formula	space group	system	functional	remark	result	observed
2H-carborundum (101̄0)	-	13.3 Å film, hydrogen-capped	DFT (PBEsol)	-	distance between the film's outermost nuclei other than H 11.50 Å; shortest distance between two atoms other than H 1.873 Å	-
Hf2Nb3CN4	Cm	-	PET-OMat-S (machine-learned potential)	-	formation energy -1.22 eV/atom	-
β-molybdenum(IV) telluride	-	two-dimensional structure, 2 layers	rev-vdW-DF2	-	density of states within about 0.2 eV of the Fermi level 0.266 states/eV per atom	-
ordered Sc₀.₅Al₀.₂₅In₀.₂₅N (010)	Cm, No. 8	6.3 Å film	DFT (PBEsol)	-	ionization potential 4.20 eV	-
Ge₅C (100)	I4̄m2, No. 119	7.5 Å film, hydrogen-capped	DFT (PBE)	-	work function 3.84 eV	-
TiRu2Al	P4/mmm	-	DFT (r2SCAN)	-	density of states within about 0.2 eV of the Fermi level 0.586 states/eV per atom; mean Fermi velocity 4.015 10⁵ m/s	-
α-cristobalite silicon(IV) oxide (001)	-	5.3 Å film	TPSS	-	ionization potential 7.98 eV	SiO2 (amorphous): ionisation energy = 9.4 eV
InGaSe₃	R32, No. 155	Si(Ga) defect, 1 in 6	PET-OMat-S (machine-learned potential)	-	substitution energy 0.74 eV	-
InGa₅Te₆	Cm, No. 8	neutral v(Ga) defect (site 5 of 5), 36-atom cell	optB88-vdW	-	calculated gap between filled and empty levels 0.000 eV	-
InAl2P3	Imm2	(010) surface, 11.9 Å film	PBE+D3(BJ)	-	electron affinity 4.48 eV	-
baddeleyite-type hafnium(IV) oxide (010)	-	10.4 Å film	HSE06@PBE	-	electron affinity 1.55 eV	HfO2 (phase not stated): electron affinity = 2.5 eV
In₂GaSbAs₂	P3m1, No. 156	neutral v(Sb) defect (next to 3 Ga and 1 In), 36-atom cell, from the pure elements	PET-OMat-S (machine-learned potential)	-	formation energy 1.95 eV	-
tetrataenite (NiFe)	-	neutral v(Fe) defect, 32-atom cell, Ni-rich	DFT (r2SCAN)	doubtful: it includes the strain energy of another functional's geometry	formation energy 1.73 eV	-
HfSSe	-	neutral v(Se) defect in a sheet, 36-atom cell, from the pure elements	DFT (PBE)	-	formation energy 2.92 eV	-
GeSi₃C₃Sn	P3m1, No. 156	-	DFT (PBEsol)	-	lowest optical phonon at the zone centre (negative if imaginary) 70.65 cm⁻¹	-
Ni2AsI	P-6m2	(11-20) surface, 5.6 Å film	DFT (PBEsol)	doubtful: it includes the strain energy of another functional's geometry	surface energy 0.46 J/m2	-